| Formula | Space group | Method | Energy of mixing from Ba2IrAl and Ba2IrGa in the R3m structure [meV/atom] |
|---|---|---|---|
| Ba8Ir4AlGa3 | R3m | PET-OMAD-S (machine-learned potential) | -0.528 |